r2SCAN predicts that cubic Ca3OSi [Pm-3m] has a lattice constant a of 4.707 Å, a volumetric mass density of 2.617 g/cc and an average nearest-neighbor distance ⟨d_NN⟩ of 2.548 Å.
rev-vdW-DF2 predicts that Pb2Sn6Se7S [Cm] (+1% biaxial strain in the (010) plane) has a calculated band gap of 0.48 eV.
WC gives trigonal CdLi2STe [P3m1] an average volume per atom of 21.7 Å^3/atom.
r2SCAN predicts that orthorhombic Ga6Hf5 [Cmmm] (on the lattice of Ti5Ga6) has a D(E) averaged from about 0.4 eV below to about 0.4 eV above E_F of 0.371 states/eV per atom.
r2SCAN predicts that tetragonal Hg2PoTe [P4/mmm] (+1% uniaxial strain along [110]) has a lattice constant a of 4.387 Å, a c-axis length of 6.139 Å, a volumetric mass density of 10.37 g/cc, an average nearest-neighbor distance ⟨d_NN⟩ of 3.070 Å, a shortest Po–X distance (X in the first shell) of 3.070 Å and a d_max from Po to its first coordination shell of 3.122 Å.
vdW-DF-cx predicts that rhombohedral PdPt3Se8 [R-3m] (+3.6% shear strain between [11-20] and [0001]) has a D(E) averaged from about 0.4 eV below to about 0.4 eV above E_F of 0.169 states/eV per atom.
r2SCAN predicts that Cr2CdC [R3m] has an elastic stiffness c12 of 90.89 GPa, an elastic stiffness c13 of 55.07 GPa, an elastic stiffness c33 of 247.2 GPa, an elastic stiffness c44 of 49.23 GPa, a largest local spin magnetic moment μ_spin of 1.777 Bohr magnetons and a polycrystalline Poisson's ratio ν (Hill average) of 0.277.
HSE06 predicts that hexagonal MnSTe [P-6m2] (remark: not the ground state) has a largest local spin magnetic moment μ_spin of 4.044 Bohr magnetons.
r2SCAN+rVV10 gives monoclinic GeNi2Si3Zr3 [Cm] a D(E) averaged from about 0.2 eV below to about 0.2 eV above E_F of 0.349 states/eV per atom.
PET-OMAD-S (machine-learned potential) predicts that hexagonal GaInS3 [P6_1] (-2% biaxial strain in the (0001) plane) has an average volume per atom of 22.7 Å^3/atom.
r2SCAN+D3(BJ) predicts that trigonal Mo3S5Te3Zr [P3m1] has an average volume per atom of 21.2 Å^3/atom.
OFR2 predicts that orthorhombic ordered Sr0.5Ca1.5RhAgN [Fmmm] has a calculated band gap of 0.00 eV.
PBEsol predicts that tetragonal Br2Cl4SeTl2 [I4/mmm] has a formation enthalpy of -0.68 eV atom⁻¹.
PBEsol gives rhombohedral Al3O7Sb [R3m] (on the lattice of Al3PO7) a hole effective mass m_h* harmonically averaged over directions of 1.971 m0.
HSE06 predicts that cubic titanium trialuminide has an average volume per atom of 15.5 Å^3/atom.
PET-MAD-S 1.6 (machine-learned potential) gives monoclinic ordered In0.5Al2.5PBi2 [Cm] an average volume per atom of 28.8 Å^3/atom.
r2SCAN gives rhombohedral Ge3NiS2Te2 [R-3m] (on the lattice of SnGe3S2Te2) an average nearest-neighbor distance ⟨d_NN⟩ of 2.859 Å and an average distance from the Ni site to its 6 nearest neighbors of 2.695 Å.
PBEsol predicts that Li2CAs2 [I4/mmm] (remark: doubtful) has an electron effective mass of 0.20 m0.
LDA (VWN) predicts that CoAg2Sb8 [P-1] has a calculated band gap of 0.00 eV.
PBEsol predicts that tetragonal Cr7Pt [I4/mmm] (remark: doubtful) has a formation enthalpy of 0.06 eV atom⁻¹.
PBEsol gives cubic Bi4Cu3La3 [I-43d] a calculated E_g (direct) of 0.363 eV.
HSE06 predicts that PbCdF4 [P4/mmm] (at 10 GPa) has a lattice constant a of 3.854 Å, a c-axis length of 5.635 Å, a volumetric mass density of 7.849 g/cc, an average nearest-neighbor distance ⟨d_NN⟩ of 2.343 Å, a shortest F–X distance (X in the first shell) of 2.320 Å and a d_max from F to its first coordination shell of 2.725 Å.
PET-OMat-S (machine-learned potential) gives monoclinic ordered In1.5Ga1.5Al2P3Bi2 [Cm] a formation enthalpy of -0.12 eV atom⁻¹.
r2SCAN predicts that orthorhombic Co2Mo3Pt3 [Pmm2] (+1.5% shear strain between [001] and [100]) has a net spin moment of 0.44 μB/atom.